Calculated properties

Crystal & Case & Functional & Remark & Result \\
\hline
SiN(CH3)2 adsorbed on Mo(111) & - & optB88-vdW//rev-vdW-DF2 & the same calculation in rev-vdW-DF2 missed its lab check & E$_f$ (vs. CH$_4$(g), NH$_3$(g), SiH$_4$(g), H$_2$(g)) -0.85 eV \\
an O vacancy holding one H in amorphous Ga-Zn oxide (Ga:Zn = 1:2) & mean over sites, Fermi level at the conduction band minimum, against ½O2 and ½H2 & r²SCAN & a learned potential made the glass; not checked against measurements; some of its traps are shallow in r2SCAN, and may ionise in a larger cell & E$_f$ (q = -1) 4.62 eV \\
nitrogen substituting for oxygen in amorphous InGaZnO$_4$ generated with a cooling rate of 270 K/ps & n-type limit (E$_F$ at the CBM), ½N$_2$ and ½O$_2$ reservoirs, O site with pre-defect bonds Zn–O 2.00 and 2.00 Å, In–O 2.09 Å, Ga–O 2.26 Å & r²SCAN & a learned potential made the glass; not checked against measurements, and a related check on crystals missed; a single hole may be bound too weakly; one site in one model & E$_f$ (q = 0) 4.29 eV \\
CH$_2$C(O)NC on Ni(111) & - & RPBE//rev-vdW-DF2 & the same calculation in rev-vdW-DF2 missed its lab check & E$_f$ (vs. CH$_4$(g), NH$_3$(g), H$_2$O(g), H$_2$(g)) 6.42 eV \\
N occupying the oxygen site in amorphous 4:2:3 In-Ga-Zn oxide & threefold O site in the pristine host with Ga at 1.85 Å and In at 2.09 and 2.14 Å, E$_F$ = E$_C$, ½N$_2$ and ½O$_2$ as references & HSE06 & a learned potential made the glass; not checked against measurements, and a related check on crystals missed; a single hole may be bound too weakly; one site in one model & E$_f$ (q = 0) 4.62 eV \\
Mo(NH$_2$)(PF$_3$) bound to the (001) face of β-Mo$_2$N terminated by both molybdenum and nitrogen & - & r2SCAN+rVV10//rev-vdW-DF2 & the same calculation in rev-vdW-DF2 missed its lab check; some starts fell apart, so it may be short-lived & formation energy referenced to solid Mo and gas-phase HF, PH$_3$, NH$_3$ and H$_2$ -3.08 eV \\
F occupying the oxygen site in amorphous 4:1:1 In-Ga-Zn oxide & site: O, original coordination: 3 In (2.08, 2.12, 2.13 Å), Fermi level: CBM, reference states: ½F$_2$ and ½O$_2$ & r²SCAN & a learned potential made the glass; not checked against measurements; one site in one model & E$_f$ (q = +1) -1.75 eV \\
SiCl3 adsorbed on Si-terminated Mo5Si3(110) & - & rev-vdW-DF2 & this method missed its lab check; some starts fell apart, so it may be short-lived & energy of formation from HCl(g), SiH$_4$(g) and H$_2$(g) -3.56 eV \\
F on O's site in amorphous In-Ga-Zn oxide (In:Ga:Zn = 1:4:1) & at an O site originally bonded to Ga at 1.91 Å, Zn at 1.92 Å, In at 2.44 Å, Fermi level at the conduction band minimum, against ½F2 and ½O2 & HSE06 (relaxed in HSE06) & a learned potential made the glass; not checked against measurements; one site in one model & E$_f$ (q = +1) -0.89 eV; E$_f$ (q = -1) -0.09 eV \\
an O vacancy near the interface of Hf0.5Zr0.5O2/SiO2 on Si(001) & 0.4 Å into the amorphous SiO2 from interface 3, the second interface of SiO2 with Hf0.5Zr0.5O2, at a site bonded to 1 Hf + 1 Si + 1 Zr, Fermi level at the VBM of Si, against O2 molecules & HISS & one site in one model; not converged with the cell's size; not checked against measurements & E$_f$ (q = +2) 5.94 eV; E$_f$ (q = +1) 7.03 eV \\
Al(CH3CH(CH2)CH3)(Me-amd) adsorbed on Al/Rh-terminated RhAl(110) & Me-amd: N,N'-dimethylacetamidinate & r2SCAN+rVV10//rev-vdW-DF2 & the same calculation in rev-vdW-DF2 missed its lab check & energy of formation from Al(s), CH$_4$(g), NH$_3$(g) and H$_2$(g) 4.44 eV \\
cyclo-[C(C(C)(CH$_2$))CCC(CH$_2$)CHCH] on Ru(10$\bar{1}$5) & - & r2SCAN+rVV10//rev-vdW-DF2 & the same calculation in rev-vdW-DF2 missed its lab check & reaction energy of formation from gaseous CH$_4$ and gaseous H$_2$ 9.18 eV \\
SiH$_2$CH$_3$/HfSi(210) adsorption system (Si-terminated surface, crystal axes chosen so that b < c < a) & - & optB88-vdW//rev-vdW-DF2 & the same calculation in rev-vdW-DF2 missed its lab check & energy of formation from CH$_4$(g), SiH$_4$(g) and H$_2$(g) -0.79 eV \\
CH$_3$CHC on the Al-terminated (001) surface of θ-phase CuAl$_2$ & - & RPBE//rev-vdW-DF2 & the same calculation in rev-vdW-DF2 missed its lab check & reaction energy of formation from gaseous CH$_4$ and gaseous H$_2$ 3.50 eV \\
amidinate species AlH(Me-amd) adsorbed on a (111)-oriented iridium surface & Me-amd: N,N'-dimethylacetamidinate & r2SCAN+rVV10//rev-vdW-DF2 & the same calculation in rev-vdW-DF2 missed its lab check; a bond is so stretched that an adsorbate may be little more than its pieces & energy of formation from Al(s), CH$_4$(g), NH$_3$(g) and H$_2$(g) 0.58 eV \\
SiCl on W(110) & - & rev-vdW-DF2 & this method missed its lab check; some starts fell apart, so it may be short-lived & energy of formation from SiH$_4$(g), HCl(g) and H$_2$(g) -2.58 eV \\
N on O's site in amorphous In-Ga-Zn oxide (In:Ga:Zn = 2:1:1) & at an O site originally bonded to In at 2.02 Å, In at 2.06 Å, In at 2.12 Å, Fermi level at the conduction band minimum, against ½N2 and ½O2 & DD-PBE0 & a learned potential made the glass; not checked against measurements, and a related check on crystals missed; one site in one model & E$_f$ (q = +1) 5.53 eV; E$_f$ (q = -1) 3.85 eV \\
BBB adsorbed at the Si-terminated (011) face of MnP-structured RhSi, with axes b < a < c & - & rev-vdW-DF2 & this method missed its lab check & reaction energy of formation from gaseous BH$_3$ and gaseous H$_2$ -1.22 eV \\
SiH$_2$CH$_3$/CoSi(100) with mixed Co/Si termination & - & optB88-vdW//rev-vdW-DF2 & the same calculation in rev-vdW-DF2 missed its lab check & energy of formation from CH$_4$(g), SiH$_4$(g) and H$_2$(g) -0.86 eV \\
CH3C(O)CHCHCHCH adsorbed on Rh(111) & - & r2SCAN+rVV10//rev-vdW-DF2 & the same calculation in rev-vdW-DF2 missed its lab check; the slab's lower magnetic state isn't used & energy of formation from CH$_4$(g), H$_2$O(g) and H$_2$(g) 5.18 eV \\
F interstitial in amorphous Ga-Zn-O (Ga:Zn = 2:1) & site where it relaxes to a fluoride ion in charge state -1, F coordinated to two Ga atoms at 1.84 and 2.22 Å, E$_F$ at the CBM, relative to ½F$_2$ & HISS & a learned potential made the glass; not checked against measurements; one site in one model & E$_f$ (q = -1) -3.87 eV \\
CHCHCHCHCH(ads) on TiSi$_2$(021) (C49 structure, Si termination, a < c < b) & - & rev-vdW-DF2 & this method missed its lab check & reaction energy of formation from gaseous CH$_4$ and gaseous H$_2$ 5.07 eV \\
P2 adsorbed on Al/Sc-terminated Al3Sc(111) & - & RPBE//rev-vdW-DF2 & the same calculation in rev-vdW-DF2 missed its lab check & reaction energy of formation from gaseous PH$_3$ and gaseous H$_2$ -1.29 eV \\
amorphous indium gallium oxide (3:1 In:Ga) with one O replaced by N & Fermi level at the conduction band edge, reference states ½N$_2$ and ½O$_2$, oxygen site with original nearest neighbors Ga (1.93 Å) and In (2.14, 2.16, 2.27 Å) & HISS & a learned potential made the glass; not checked against measurements, and a related check on crystals missed; one site in one model & E$_f$ (q = +1) 5.44 eV; E$_f$ (q = -1) 3.42 eV \\